DFT results

PtCo2Ge (space group No. 119) by r²SCAN -> magnetic moment 0.7 μB/atom
CoF3 (space group C2/c) by r2SCAN+U -> magnetic moment 0.0 μB/atom
Heusler MnCo2Sb (space group No. 225), (331) facet by r²SCAN -> surface energy 1.8 J/m2
Ge2As2Te5 (space group P-3m1) by vdW-DF3-opt2 -> density 6.18 g/cm³, energy above competing phases 6 meV/atom, states at Fermi level 0.08 per eV per atom [experiment: density = 6.3 g/cm³ (trigonal, X-ray density)]
OsSbSe (space group No. 61) by r2SCAN+rVV10 -> formation energy -0.2 eV/atom
Mo6La4O19 (space group No. 197) by r²SCAN -> bulk modulus 107 GPa
Mn2Nb (space group No. 139), (213) facet by r2SCAN+rVV10 -> surface energy 2.5 J/m2
Ni2ZnGeO5 (space group No. 63) by r2SCAN+U -> formation energy -1.6 eV/atom